Simulation summary

Calculations on La2NiPd4As3 [No. 115] with r²SCAN yield a N_5d(EF) of La in states/(eV·La atom) of 0.47, a N_4f(EF) of La in states/(eV·La atom) of 0.083, a N_3d(EF) of Ni in states/(eV·Ni atom) of 1.30, a N_4d(EF) of Pd in states/(eV·Pd atom) of 0.33, a N_4s(EF) of As in states/(eV·As atom) of 0.022 and a N_4p(EF) of As in states/(eV·As atom) of 0.38.